First-principles data

Cs3KLi2P2 (Pm)
functional: PET-OMat-S+D3(BJ) (machine-learned potential)
K0: 16 GPa

BeHg₃S₄ (P4̄3m, no. 215)
functional: hybrid DFT (HSE06)
computed direct gap Eg,dir: 1.529 eV
hole eff. mass (directional harmonic avg.): 0.855 m_e

Mg₂Cd₂Hg₂TeS₅ (C2, no. 5)
functional: DFT (PBEsol)
polycrystalline longitudinal sound velocity: 3.811 km s⁻¹
transverse elastic wave velocity in the polycrystal: 1.739 km s⁻¹
elastic-constant Debye temperature TD: 197.9 K

Sc2HfPd (P4/mmm)
functional: MS2
remark: doubtful: it includes the strain energy of another functional's geometry
E_form: -0.39 eV atom⁻¹

Ga₃AlP₂As₂ (R3m, no. 160), +1% biaxial strain in the (11-20) plane
functional: PET-MAD-S 1.6 (machine-learned potential)
mean atomic volume: 21.9 A^3/atom

K₂Sb₂SSe₃ (P1, no. 1)
functional: DFT (r2SCAN)
computed energy band gap: 1.55 eV

PbSe (P3m1, no. 156)
functional: DFT-LDA
lowest q = 0 optical phonon frequency ν_opt (minus sign if imaginary): 85.37 cm⁻¹

2H-Ag, +2.25% shear strain between [11-20] and [0001]
functional: DFT (r2SCAN)
lowest q = 0 optical phonon frequency ν_opt (minus sign if imaginary): 63.10 cm⁻¹

ZrCdGa₂ (P4/mmm, no. 123)
functional: BEEF-vdW
mean density of states in a window of roughly ±0.2 eV centred on EF: 0.316 states/eV per atom

YScAlN₃ (P3m1, no. 156)
functional: rev-vdW-DF2
computed direct gap Eg,dir: 1.494 eV

TiS₂ (P4₂/mnm, no. 136)
functional: GFN1-xTB (tight binding)
remark: doubtful: it relaxed to a cell whose proportions differ from the given one's by over 8%; without LO-TO splitting
maximum zone-center phonon frequency (no LO-TO splitting): 376 cm⁻¹

Zr₃SnO₈ (I4̄2m, no. 121)
functional: RPA@r²SCAN
remark: doubtful: the cell and its end members may not have kept one structure
E_mix (ref. ZrO₂ and SnO₂, both P42/nmc): -14.03 meV atom⁻¹

La₃NiAg₂ (P4/mmm, no. 123), on the lattice of Y3NiAg2
functional: hybrid DFT (HSE06)
computed energy band gap: 0.00 eV

NbO-type WN, +2% biaxial strain in the (001) plane, other dimensions held
functional: DFT (PBEsol)
c-axis resistivity–mean free path product: 11.31 10⁻¹⁶ Ω m²
elastic strain energy: 26.23 meV atom⁻¹
avg. in-plane stress (+ = tension): 17.44 GPa

CH₄ (C2/c, no. 15)
functional: CHGNet 0.3.0+D3(BJ) (machine-learned potential)
remark: without LO-TO splitting
maximum zone-center phonon frequency (no LO-TO splitting): 2865 cm⁻¹

MgLu₂O₄ (Imma, no. 74)
functional: DFT (r2SCAN)
remark: doubtful
hole eff. mass (directional harmonic avg.): 1.716 m_e